First-principles data

Formula  Symmetry  Case  Theory  Remark  Result
POF3* dissociation to PF3* + O* at the (100) surface of rhodium  -  -  harmonic transition-state theory on RPBE//rev-vdW-DF2  -  log10 k_b (s⁻¹ per site, unit coverages) at 300 °C 5.6; log10 of the reaction probability per incident gas molecule at 300 °C -7.0
diamond cubic Si  Fd-3m  substitutional gallium dopant neighboring a substitutional gold dopant (Ga(Si)–Au(Si)), in its lowest form at each charge  DD-r2SCAN  the spin is unsure  lowest principal elastic dipole moment at charge 0 (positive sign: defect expands the lattice) -2.1 eV; P_2 (q = 0), elastic dipole tensor eigenvalue with P_1 ≤ P_2 ≤ P_3 (positive for expansion) 7.2 eV; highest principal component of the elastic dipole tensor, P_max (charge state 0, positive for expansion of the host) 7.2 eV
chlorinated monoclinic HfO2(-111), with 2.3 terminal Cl and 6.9 bridging Cl per nm²  -  recoil ejection of HfCl from the surface, kick along the outward normal to the group HfCl as a whole with ligands that it shared with its neighbours, which has 6 Hf-O, 1 Hf-Cl and 1 Cl-Hf bonds to the surface and whose Hf lies 2.88 Å below the highest atom, 1.31 nm² cell at 0 K, one trajectory after a recoil of 15.58 eV  r2SCAN molecular dynamics  may be off, as the trajectory didn't conserve energy well  potential energy change at 344.68 fs 11.33 eV; potential energy change at 392.68 fs 11.53 eV
interstitial P in the subsurface of Si/Ti-terminated Ti5Si3(0001)  -  2.1 P atoms/nm², most stable site 2.15 to 4.3 Å deep  rev-vdW-DF2  -  P height above the topmost atoms of the clean surface -3.81 Å; shortest d(P–Ti) 2.36 Å; net charge on phosphorus (Bader partitioning) -1.48 e
adsorbed Ni(PF3)4 on NiAl(110) (mixed Al/Ni termination, CH3 precoverage 2.4 nm⁻²)  -  1.64 nm² cell  rev-vdW-DF2  this method missed its lab check on clean surfaces  adsorption energy E_ads (negative = bound) -0.50 eV; shift in adsorption energy vs. the clean surface (positive if weaker) -0.05 eV
wurtzite AlN  P63mc  Si on Al's site next to Ti on Al's site, charge 0, spin 1, about C1 symmetry, nucleus: Ti with 4 N at 2.06 to 2.18 Å, part of the defect and with the most spin  DD-PBE0 on HSE06 geometries  not checked against measurements  nuclear quadrupole coupling constant C_Q of ⁴⁷Ti -11.0 MHz
densified glassy SiO2 with a single In interstitial  -  charge +2, Fermi level at mid-gap, mean over cells' lowest sites  DD-PBE0 on r2SCAN geometries  not checked against measurements; the glass is a bond-switching model  solution energy with a gas-phase In atom as reference 0.37 eV
hydroxylated α-Al2O3(0001), with 15.3 bridging OH per nm²  -  reaction O-H* + Sn(iPr)(NMe2)3 → O-Sn(iPr)(NMe2)2* + HNMe2 (first ligand exchange), 1.37 nm² cell  r2SCAN+rVV10  -  ZPE contribution to the adsorption energy of the intact reactant 0.00 eV; reaction zero-point energy change ΔZPE (infinitely separated reactants to infinitely separated products) 0.02 eV
(110) facet of NiF2  -  reaction Ni* + TMEDA(g) → Ni(TMEDA)* (TMEDA = tetramethylethylenediamine) at a top Ni atom (originally bonded to 5 F), 1.20 nm² cell  RPBE//r2SCAN+rVV10  not checked against measurements  reaction energy of the ligand uptake step -0.60 eV
EtCp–SiI3 bond scission in adsorbed cyclo[C(CH2CH3)(SiI3)CHCHCHCH] on Co/Si-terminated CoSi2(110) (both fragments adsorbed)  -  -  RPBE//rev-vdW-DF2  the reactant is unbound in this method, so this means little  E_a from the adsorbed reactant 1.38 eV
monolayer α-In2Se3-type Ga2SeTe2 whose planes run Te, Ga, Se, Ga, Te from the bottom  -  in a form that is polar, but stacked as AbBaC, on its own relaxed lattice  r2SCAN+rVV10  not checked against measurements; the gap closes away from the polar form, so it's sensitive to the k-mesh; the polar form has no barrier to reversal  total energy minus that of the polar structure 20.28 meV per 5-atom cell
cubic CoSi  P213  B20 structure, in tension along [111], other stresses relaxed  DFT-r2SCAN  -  lateral strain ε_lat normal to the plane containing the load axis and [2-1-1] at 30% longitudinal tensile strain -6.6 %
2H-WSe2 (P63/mmc) with a substitutional Te_Se density of 6.7×10²⁰ cm⁻³ (2.08% of the Se sublattice)  -  bulk layered crystal, periodic array of neutral dopants, at the undoped r2SCAN+rVV10 lattice, no spin-orbit coupling  HSE06 on r2SCAN+rVV10 geometries  not checked against measurements  no. of free carriers per dopant (host conduction or valence band) 0.00; calculated undoped host band gap 1.497 eV; calculated gap between occupied and unoccupied bands of the doped supercell at the sampled k-points 1.472 eV
reaction Ti(CH3)2Cp2* → Ti(CH3)Cp2* + CH3* on N/Ti-terminated TiN(100)  -  -  rev-vdW-DF2  this method missed its lab check; the barrier may be too low, as DFT didn't follow the whole path  E_a from the adsorbed reactant 0.47 eV; saddle-point energy with respect to the gaseous reactant -0.41 eV
β-Si3N4(0001) with 6.0 NH2 and 6.0 NH per nm²  -  reaction N-H* + SiMe2Cl2 → N-SiMe2Cl* + HCl (first ligand exchange), 1.50 nm² cell  transition-state theory on HSE06-D3(BJ)//r2SCAN+rVV10 with a CCSD(T) cluster correction  r2SCAN+rVV10 missed its lab check on barriers  lg(k/s⁻¹) for passage over the barrier from the adsorbed state at 300 °C 5.3; lg(k/s⁻¹) for passage over the barrier from the adsorbed state at 400 °C 6.2
a shorted capacitor of tetragonal (P4mm) PbZr0.5Ti0.5O3 (001) between Ir(001) electrodes  -  16 cation planes thick, ending in (Zr,Ti)O2 below and PbO above, ordered alloy, fcc Ir strained to fit the film, abrupt single-domain model, polarized away from the top interface  r2SCAN+rVV10  not checked against measurements; a band edge is near the Fermi level in r2SCAN+rVV10, so carriers may spill into the film  out-of-plane polarization of the mid-film structure, evaluated at zero field 74.8 μC cm⁻²; D-field in the middle of the film 72.6 μC cm⁻²
amorphous In-Zn oxide (In:Zn = 2:1)  -  O atom (bonded to 2 In and 2 Zn; 3.66 Å from the defect) at interstitial H (charge -1; as H on metal; nearest metals Zn at 1.7 Å, In at 2.1 Å, In at 2.2 Å, In at 3.0 Å and In at 3.0 Å)  DFT-r2SCAN  not checked against measurements; a learned potential made the glass; usually not the lowest form at this charge; without the cell's charged background, about 0.2 eV higher per unit of positive charge; with the core hole its sign may differ  ΔE_B(O 1s, initial state) with respect to the pristine-film O average -0.25 eV; change in the atom's initial-state O 1s binding energy on introducing the defect -0.10 eV
H_i defect in amorphous In-Zn oxide, cation ratio In:Zn = 5:1  -  174-atom sample no. 7  r2SCAN + transition-state theory  a learned potential made the glass; the activation energy is too high, to judge by measurements  log10 of the diffusion pre-exponential factor D_0 in cm²/s, charge state +1, 100 to 400 °C -2.0
cubic AuAl2  Fm-3m  phosphorus diffusing interstitially, at rest P takes a site of Au and pushes that atom out, at the highest saddle for diffusion in three dimensions, P next to 3 Al and 3 Au, host Al displaced off the lattice sites  DFT-r2SCAN  -  lower local-mode energy ħω_⊥ of phosphorus transverse to the path (frozen host) 27 meV; vibrational quantum of P for the higher of two modes orthogonal to the reaction coordinate (rigid host) 45 meV
Mg/Si co-substituted wurtzite AlN with cation-site fractions of 16.7% Mg and 16.7% Si  -  (0001) film at 0% biaxial strain, one quasi-random Al32Mg8Si8N48 cell, lowest unconstrained path found for polarization reversal in 48 formula units  DFT-r2SCAN  not checked against measurements  polarization reversal barrier 84.2 meV per formula unit
reaction N2H4* → 2 NH2* on Mo(110) precovered with 1.1 PhMe per nm²  -  1.75 nm² cell  harmonic transition-state theory on optB88-vdW//rev-vdW-DF2  the same calculation in rev-vdW-DF2 missed its lab check on clean surfaces' barriers; any barrier to entering the layer is left out  log10(reaction probability per collision from the gas) at 300 °C, site blocking by the layer ignored 0.0
amorphous In-Ga-Zn oxide (In:Ga:Zn = 2:1:2)  -  O atom (neighbours Ga at 1.96 Å (which has 3 O), Ga at 2.06 Å (5 O), In at 2.16 Å (5 O), Zn at 2.16 Å (5 O); 4.1 Å from the defect) at an O vacancy holding one H (charge 0; as H on metal; the missing O was bonded to 2 Ga and 1 Zn; nearest metals Ga at 1.7 Å, Zn at 1.9 Å, Ga at 2.3 Å, Zn at 3.0 Å and In at 3.4 Å)  DFT-r2SCAN  a learned potential made the glass; it may ionize in a larger cell; this form is never the stable one in HSE06  s-like net spin within the atom's PAW radius 0.008 electrons; p spin population ρ_p inside the atom's PAW sphere 0.043 electrons
orthorhombic Ni2Si  Pnma  Co2Si-type structure, axes b < a < c, in tension along [001], other stresses relaxed  DFT-r2SCAN  -  stored elastic energy at 1% elongation 0.8 meV/atom; stored elastic energy at 2.5% elongation 4.9 meV/atom; stored elastic energy at 5% elongation 17.3 meV/atom; stored elastic energy at 7.5% elongation 34.9 meV/atom; stored elastic energy at 10% elongation 55.2 meV/atom; stored elastic energy at 12.5% elongation 76.5 meV/atom
amorphous SiO2 surface with an F coverage of 4.1 nm⁻²  -  ligand transfer F* + SiCl3(CH3) → Cl* + SiFCl2(CH3), which hands Cl to a top Si atom (originally bonded to 3 O and 1 F), 1.45 nm² cell  HSE06-D3(BJ)//r2SCAN+rVV10  r2SCAN+rVV10 missed its lab check on barriers; one patch of a glass that a learned potential made; the surface is metastable, as it has a lower form  E_a from the adsorbed state 2.02 eV; relative energy of the transition state, with the separated reactants as zero 1.42 eV; reverse barrier height referenced to the adsorbed products 1.65 eV; overall activation barrier including product desorption (maximum energy increase from any state to a subsequent one) 2.02 eV
amorphous HfOF2  -  reaction Hf* + 4 F* + 4 H2(g) → Hf vacancy + HfH4(g) + 4 HF(g) at a top Hf atom (originally bonded to 6 F), 1.39 nm² cell  rev-vdW-DF2//r2SCAN+rVV10  r2SCAN+rVV10 missed its lab check on which materials etch; one site of one small amorphous model  ΔE_rxn per atom removed (overall reaction) 11.67 eV
polar orthorhombic (Pca21) Hf0.5Zr0.5O2 with Ba on 3.12% of the cation sites and compensating vacancies on 1.56% of the O sites  -  (111) film at 0% biaxial strain, one quasi-random Zr16Hf15BaO63 cell, uniform polarization reversal through the tetragonal structure  DFT-PBEsol  the same calculation in r2SCAN+rVV10 missed its lab check; real films switch at far lower fields  E_c,int from the path's maximum slope, forward direction 12.0 MV/cm; backward-switching intrinsic E_c, from the steepest gradient of the energy–polarization path 6.1 MV/cm
beta-Ga2O3  C2/m  substitutional mercury on the gallium site (Hg(Ga)), charge 0, spin 1/2, on the Ga site with 6 O at a mean 2.00 Å, about C1 symmetry, nucleus: O with 3 Ga at 1.87 to 2.10 Å and 1 Hg at 2.23 Å, 2.23 Å from the atom with the most spin  DD-PBE0 on HSE06 geometries  -  Fermi contact hyperfine coupling a_iso of ¹⁷O -41.2 MHz; ¹⁷O dipolar hyperfine coupling T (A∥ = a_iso + 2T) -24.3 MHz; ¹⁷O C_Q -2.43 MHz; spin-up minus spin-down electron count in the atom's Voronoi cell 0.141 electrons
aqueous reduction reaction [TeO2F4]²⁻ + 2 H⁺ + 2 e⁻ ⟶ [TeOF4]²⁻ + H2O  -  -  PBE0-D3(BJ)/SMD//B3LYP-D4 with 12 explicit outer waters  the method's mean absolute error on like measurements is 0.19 V  standard redox potential (vs. SHE) 1.20 V
the aqueous cleavage of the Ge-O bond of GeH(SiH3)2-OH (a cluster model of SiGe) by F⁻  -  3 further explicit waters, etchant at 1 mol/L, associative path  ωB97M-V/C-PCM//B3LYP-D4  this method missed its lab check; the change with temperature is unreliable; rough, as its top isn't a saddle  common logarithm of the transition-state theory (TST) rate per bond per second in 1 molar etchant at 80 °C -1.2
lone Mg adatom on stepped Ir(111) at the B step (triangular microfacet)  -  -  DFT-PBEsol  the same calculation in r2SCAN+rVV10 missed its lab check on barriers  upper-terrace diffusion barrier (hopping) 0.126 eV; migration barrier along the step bottom, by hopping 0.286 eV; downhill hopping barrier across the step, from the upper edge 0.392 eV; excess energy of the hop-down transition state over the terrace-hop transition state 0.315 eV
the reaction Mo(C6H6)2* → Mo(C6H6)* + C6H6* on Mo/Si-terminated tetragonal MoSi2(110)  -  -  optB88-vdW//rev-vdW-DF2  this method puts whole depositions too far uphill  reaction energy with each species adsorbed separately -1.98 eV
breaking of the Al-Sb bond in a cluster model of AlSb, Al(OH)2(H2O)-SbH2, on reaction with H3PO4 in the aqueous phase  -  3 further explicit waters, etchant at 1 mol/L, an alternative to the lowest path found, a path on which the metal first binds the new group  ωB97M-V/SMD//B3LYP-D4  this method missed its lab check; the metal has fewer neighbors than in many solids, so may react far more easily than its film; the metal may hold too few waters; ωB97M-V's barriers on metals are below measured ones  activation free energy at 25 °C (largest rise from the reactants or any earlier minimum) 36.1 kJ mol⁻¹